First-principles data

Within DFT (r2SCAN), GaPt2SrTi (I-4m2, no. 119) (remark: without LO-TO splitting) is found to have a highest optical phonon frequency at Γ of 247 cm⁻¹. MgZn5 (P-6m2, no. 187) (at the lattice parameters of MgAl5) was studied in mBEEF, where its calculated band gap Eg equals 0.00 eV. Experimentally, unstrained MgZn5 (phase not stated) has a band gap of 0 eV (metallic, no gap). Within DFT (PBEsol), Al2CuNiPt2Ti2 (P-4m2, no. 115) (-2% [001] uniaxial strain) is found to have a cell length a of 4.332 Å, a lattice parameter c of 5.933 Å, a D_calc of 9.874 g cm⁻³, an average nearest-neighbor distance ⟨dNN⟩ of 2.616 Å, a shortest Ni nearest-neighbour distance of 2.607 Å and a longest Ni–X distance (X = first-shell neighbor) of 2.625 Å. Within DFT (r2SCAN), Rh2Ru (I4/mmm, no. 139) is found to have a room-temperature resistivity of 7.2 μΩ-cm.